Q: What does DFT-r2SCAN give for a complex of a fluorine substitutional on oxygen and a boron substitutional on silicon in alpha-quartz silica (P3221) (charge 0, C1 symmetry, atom: the defect's F, with 1 Si as neighbours)?
A: The maximum eigenvalue of the atom's 3×3 on-site Hessian block (all other atoms frozen) is 35.6 eV/Å², the on-site IFC (intermediate axis, other atoms fixed) is 4.18 eV/Å² and the on-site force constant along the softest direction (all other atoms fixed) is 3.37 eV/Å².